First-principles data

Boltzmann equation in r2SCAN, with Zn's mass set to 24.3 predicts that Mg3O4Zn in Pm-3m (temperature: 300, grain: 20, mass of: Zn, mass: 24.3) has an orientationally averaged lattice thermal conductivity κ_lat with boundary scattering in 20 nm grains and the mass of one element changed (r²SCAN-BTE, T = 300 K) of 13.26 W/mK. Boltzmann equation in r2SCAN, with As's mass set to 27 predicts that AlAsO4 (aluminum arsenate) in Cmmm (temperature: 300, grain: 20, mass of: As, mass: 27.0) has an orientationally averaged lattice thermal conductivity κ_lat with boundary scattering in 20 nm grains and the mass of one element changed (r²SCAN-BTE, T = 300 K) of 19.11 W/mK. Boltzmann equation in r2SCAN+rVV10, with Zn's mass set to 9 predicts that AlAsSeZn in R3m (temperature: 300, grain: 20, mass of: Zn, mass: 9.0) has an orientationally averaged lattice thermal conductivity κ_lat with boundary scattering in 20 nm grains and the mass of one element changed (r²SCAN-BTE, T = 300 K) of 6.93 W/mK. Boltzmann equation in r2SCAN, with Al's mass set to 69.7 gives chalcopyrite AlGaP2 (temperature: 300, grain: 20, mass of: Al, mass: 69.7) an orientationally averaged lattice thermal conductivity κ_lat with boundary scattering in 20 nm grains and the mass of one element changed (r²SCAN-BTE, T = 300 K) of 7.40 W/mK. Boltzmann equation in r2SCAN, with Hf's mass set to 91.2 predicts that ZnHfN2 in P3m1 (temperature: 300, grain: 20, mass of: Hf, mass: 91.2) has an orientationally averaged lattice thermal conductivity κ_lat with boundary scattering in 20 nm grains and the mass of one element changed (r²SCAN-BTE, T = 300 K) of 4.35 W/mK. Boltzmann equation in r2SCAN+rVV10, with Zn's mass set to 9 gives Be2Se3Zn in Cc (temperature: 300, grain: 20, mass of: Zn, mass: 9.0) an orientationally averaged lattice thermal conductivity κ_lat with boundary scattering in 20 nm grains and the mass of one element changed (r²SCAN-BTE, T = 300 K) of 7.26 W/mK. Boltzmann equation in r2SCAN, with B's mass set to 31 predicts that BHf2O8P in I-4m2 (temperature: 300, grain: 20, mass of: B, mass: 31.0) has an orientationally averaged lattice thermal conductivity κ_lat with boundary scattering in 20 nm grains and the mass of one element changed (r²SCAN-BTE, T = 300 K) of 4.50 W/mK. Boltzmann equation in r2SCAN, with Zn's mass set to 24.3 predicts that MgN4Si2Zn in P2_1 (temperature: 300, grain: 20, mass of: Zn, mass: 24.3) has an orientationally averaged lattice thermal conductivity κ_lat with boundary scattering in 20 nm grains and the mass of one element changed (r²SCAN-BTE, T = 300 K) of 9.49 W/mK. Boltzmann equation in r2SCAN, with Si's mass set to 72.6 gives Be2GeN4Si in Pmn2_1 (temperature: 300, grain: 20, mass of: Si, mass: 72.6) an orientationally averaged lattice thermal conductivity κ_lat with boundary scattering in 20 nm grains and the mass of one element changed (r²SCAN-BTE, T = 300 K) of 13.50 W/mK.